Within ωB97M-V//ωB97X-D3(BJ), the gas-phase dissociation TeH(OtBu) → TeH + OtBu (remark: not checked against measurements) is found to have a dissociation energy at 0 K of 2.03 eV.
Within rev-vdW-DF2//r2SCAN+rVV10, the reaction O(surface) + 2 HF(g) → 2 F(surface) + H2O(g) on originally bare rutile-type GeO2(110) slab with 2.8 O nm⁻² removed and 2 F added in place of each (1.07 nm² cell) (remark: not checked against measurements; sensitive to the slab's thickness) is found to have a coverage-averaged reaction energy, 0 → this coverage of -1.26 eV and an average ΔE of reaction over the coverage range from 1.9 per nm² to the present coverage of -1.11 eV.
The band of the rock of CH3 bonded to O (mixed with the O-C stretch of CH3 bonded to O; 7 modes per cell) at the reacting site after the step Si-H* + Hf(OMe)4 → Si-Hf(OMe)3* + MeOH on (2×1)-reconstructed Si(100) surface with each dimer atom capped by a single H (1.2 nm² cell) was studied in rev-vdW-DF2 (remark: the product may have lower forms), where its intensity-weighted mean harmonic frequency equals 1141 cm^-1.
Hg on Ti's site in tetragonal SrTiO3 (space group I4/mcm) (charge -1, spin 1/2, about C1 symmetry, nucleus: O with 1 Ti at 1.87 Å, 1 Hg at 2.12 Å and 3 Sr at 2.54 to 3.04 Å, 2.12 Å from the atom with the most spin, mean of 2 alike) was studied in r2SCAN on HSE06 geometries (remark: this charge is never the stable one; some of the distortion may be the host's own), where its eQV_zz/h at the ¹⁷O nucleus equals -5.20 MHz and its local spin population from Voronoi analysis equals 0.139 electrons.
Within DD-r2SCAN, the fluorine-zirconium pair (F(O)–Zr(Sc)) in cubic Sc2O3 (space group Ia-3) (in its lowest form at each charge) (remark: not checked against measurements) is found to have a lowest eigenvalue of the elastic dipole tensor in charge state 0 (positive for lattice expansion) of 6.6 eV, an intermediate eigenvalue of the elastic dipole tensor in charge state 0 (positive for lattice expansion) of 8.9 eV and a maximum eigenvalue of the elastic dipole tensor P_ij for q = 0 (positive = expansive) of 9.6 eV.
Si(OH)3–OSiH3 + H2O (aqueous Si–O cleavage assisted by H3PO4, SiO2 cluster model) (3 further explicit waters, etchant at 1 mol/L, associative path) was studied in ωB97M-V/SMD//B3LYP-D4 (remark: this method missed its lab check), where its gas-phase electronic energy term in the Gibbs free energy barrier ΔG‡ at 25 °C equals -44.5 kJ mol⁻¹, its continuum solvation correction ΔΔG_solv to the free-energy barrier at 25 °C equals 52.0 kJ mol⁻¹ and its ZPE contribution to ΔG‡ at 25 °C equals 12.8 kJ mol⁻¹.
Within r2SCAN, a Zn atom (bonded to 5 O; 3.58 Å from the defect) at an O vacancy holding one H (charge +1; as H on metal; the missing O was bonded to 1 Ga and 3 Zn; nearest metals Ga at 1.8 Å, Zn at 2.3 Å, Zn at 2.4 Å, Zn at 2.5 Å and Zn at 3.6 Å) in amorphous GaZnO_x (Ga/Zn = 1/2) (remark: such values missed their lab check; a learned potential made the glass) is found to have a QCC C_Q for Zn-67 of 13.6 MHz and a η (EFG) of 0.63.
The reaction O(surface) + 2 HCl(g) → 2 Cl(surface) + H2O(g) on α-MoO3(010) (initially bare) after replacement of 0.8 O/nm² with 2 Cl per O (1.29 nm² cell) was studied in HSE06//r2SCAN+rVV10 (remark: not checked against measurements; a rebuilt layer, which a real surface needn't reach; the slab may be too thin), where its coverage-averaged reaction energy, 0 → this coverage equals 0.92 eV.
Calcium at the niobium position (Ca(Nb)) in B-Nb2O5 was studied in HSE06 (remark: the host's gap is unsure), where its (3-/-) thermodynamic transition level above the valence band edge equals 1.44 eV and its (3-/-) thermodynamic transition level below the conduction band edge equals 2.64 eV.
the aqueous cleavage of the Si-Si bond of SiH2-Si on an edge of a ten-atom cage cut from silicon and capped with H, as on a (100) face (a cluster model of silicon) by OH⁻ with N(CH3)4⁺ (3 further explicit waters, etchant at 1 mol/L, its parts already together, associative path) was studied in ωB97M-V/C-PCM//B3LYP-D4 (remark: this method missed its lab check), where its ΔG‡(25 °C, largest rise from reactants or any earlier minimum) equals 35.0 kJ mol⁻¹ and its log10 of the per-bond transition state theory rate in s⁻¹ at 25 °C with 1 M preformed etchant complex equals 6.7.
Within transition-state theory on r2SCAN+rVV10, the reaction CH3* + H* → CH4(g) (recombinative desorption) at two bonded surface atoms (Ga-CH3 and P-H) on otherwise clean GaAs(110) (1.35 nm² cell) (remark: this method missed its lab check on barriers; a higher saddle may lie on the way) is found to have a log10(k/s⁻¹) at 400 °C of -0.2, a log10(k/s⁻¹) at 550 °C of 2.3 and a log10(k/s⁻¹) at 700 °C of 4.0.
Within PBE0-D3(BJ)/SMD//B3LYP-D4, the aqueous cleavage of the Hf-O bond of HfF3-OSi(OH)3 (a cluster model of a silicate of Hf) by HCl (3 further explicit waters, etchant at 1 mol/L, its parts already together, an alternative to the lowest path found, a path on which the metal first binds the new group) (remark: this method missed its lab check; the metal has fewer neighbors than in many solids, so may react far more easily than its film; the metal may hold too few waters; ωB97M-V's barriers on metals are below measured ones; forms with a further bridge, which can be much lower, were left out) is found to have a ΔG‡(25 °C, largest rise from reactants or any earlier minimum) of 50.2 kJ mol⁻¹.